DFT results

the elementary step CH2NH2* + * → CH2NH* + H* on W(110) was studied in rev-vdW-DF2, where its TS N···H distance (bond cleavage) equals 1.30 Å, its absolute value of the transition-state imaginary frequency, frozen slab equals 1254 cm^-1, its net atomic Bader charges summed over the adsorbate in the transition state equals -0.63 e and its ΔE_ZPE‡ for the forward reaction equals -0.18 eV.
the reaction Ta(NH2)Cl2* → Ta(HCl)(NH)Cl* on N-terminated ε-TaN(10-11) was studied in rev-vdW-DF2, where its TS N···H distance (bond cleavage) equals 2.39 Å, its chlorine-hydrogen distance in the activated complex (bond being formed) equals 1.31 Å, its absolute value of the transition-state imaginary frequency, frozen slab equals 94 cm^-1, its net atomic Bader charges summed over the adsorbate in the transition state equals -0.21 e and its ΔE_ZPE‡ for the forward reaction equals -0.18 eV.
the reaction Hf(N(CH3)2)(NH)* → Hf(HN(CH3)2)N* on Hf/N-terminated HfN(100) was studied in rev-vdW-DF2 (remark: the program warned about an electronic state), where its TS N···H distance (bond cleavage) equals 1.34 Å, its nitrogen-hydrogen distance in the activated complex (bond being formed) equals 1.36 Å, its absolute value of the transition-state imaginary frequency, frozen slab equals 1460 cm^-1, its net atomic Bader charges summed over the adsorbate in the transition state equals -0.44 e and its ΔE_ZPE‡ for the forward reaction equals -0.07 eV.
the ALD surface step NH3* + Cl* → NH2* + HCl* on Mo(110) with 5.3 nm⁻² of preadsorbed Cl (slab cell with a surface area of 1.12 nm²) was studied in rev-vdW-DF2, where its TS N···H distance (bond cleavage) equals 1.79 Å, its hydrogen-chlorine distance in the activated complex (bond being formed) equals 1.38 Å, its absolute value of the transition-state imaginary frequency, frozen slab equals 161 cm^-1, its net atomic Bader charges summed over the adsorbate in the transition state equals -0.54 e and its ΔE_ZPE‡ for the forward reaction equals -0.17 eV.
Ti(NH2)I3* → Ti(NH)I3* + H* on N/Ti-terminated TiN(100) was studied in rev-vdW-DF2, where its TS N···H distance (bond cleavage) equals 1.39 Å, its absolute value of the transition-state imaginary frequency, frozen slab equals 1475 cm^-1, its net atomic Bader charges summed over the adsorbate in the transition state equals -0.58 e and its ΔE_ZPE‡ for the forward reaction equals -0.16 eV.
Within rev-vdW-DF2, Mo(NH2)Br4* dissociation to Mo(NH)Br4* and H* on the Mo/N termination of β-Mo2N(001) is found to have a TS N···H distance (bond cleavage) of 1.38 Å, an absolute value of the transition-state imaginary frequency, frozen slab of 1288 cm^-1, a net atomic Bader charges summed over the adsorbate in the transition state of -1.32 e and a ΔE_ZPE‡ for the forward reaction of -0.21 eV.
acac_ad + NH3_ad → Hacac_ad + NH2_ad on the (111) surface of Pt (Hacac: acetylacetone (enol), acac: acetylacetonate) was studied in rev-vdW-DF2 (remark: the barrier may be too low, as DFT didn't follow the whole path), where its TS N···H distance (bond cleavage) equals 1.47 Å, its oxygen-hydrogen distance in the activated complex (bond being formed) equals 1.11 Å, its absolute value of the transition-state imaginary frequency, frozen slab equals 330 cm^-1, its net atomic Bader charges summed over the adsorbate in the transition state equals -0.22 e and its ΔE_ZPE‡ for the forward reaction equals -0.11 eV.
cleavage of hydrogen from surface-bound CH3NH2, with CH3NH and H both staying adsorbed, on θ-CuAl2(001) terminated by aluminum was studied in rev-vdW-DF2, where its TS N···H distance (bond cleavage) equals 1.58 Å, its absolute value of the transition-state imaginary frequency, frozen slab equals 1128 cm^-1, its net atomic Bader charges summed over the adsorbate in the transition state equals -1.18 e and its ΔE_ZPE‡ for the forward reaction equals -0.24 eV.
Within rev-vdW-DF2, CH3NH(ads) → CH3N(ads) + H(ads) on Si-terminated RhSi(011) (MnP type, axes b < a < c) is found to have a TS N···H distance (bond cleavage) of 1.61 Å, an absolute value of the transition-state imaginary frequency, frozen slab of 944 cm^-1, a net atomic Bader charges summed over the adsorbate in the transition state of -0.87 e and a ΔE_ZPE‡ for the forward reaction of -0.22 eV.
Within rev-vdW-DF2, the reaction NH* + O* → OH* + N* on Si-terminated CoSi2(111) precovered with 16.1 Si per nm² (slab cell with a surface area of 1.12 nm²) is found to have a TS N···H distance (bond cleavage) of 1.27 Å, a hydrogen-oxygen distance in the activated complex (bond being formed) of 1.25 Å, an absolute value of the transition-state imaginary frequency, frozen slab of 1173 cm^-1, a net atomic Bader charges summed over the adsorbate in the transition state of -2.86 e and a ΔE_ZPE‡ for the forward reaction of -0.13 eV.
the reaction NHN* → N2* + H* on Ru(0001) was studied in rev-vdW-DF2, where its TS N···H distance (bond cleavage) equals 1.45 Å, its absolute value of the transition-state imaginary frequency, frozen slab equals 1234 cm^-1, its net atomic Bader charges summed over the adsorbate in the transition state equals -0.71 e and its ΔE_ZPE‡ for the forward reaction equals -0.21 eV.
Within rev-vdW-DF2, the reaction HMe-amd* → Me-amd* + H* on Al/Ni-terminated NiAl(110) (HMe-amd: N,N'-dimethylacetamidine, Me-amd: N,N'-dimethylacetamidinate) is found to have a TS N···H distance (bond cleavage) of 1.37 Å, an absolute value of the transition-state imaginary frequency, frozen slab of 950 cm^-1, a net atomic Bader charges summed over the adsorbate in the transition state of -0.61 e and a ΔE_ZPE‡ for the forward reaction of -0.19 eV.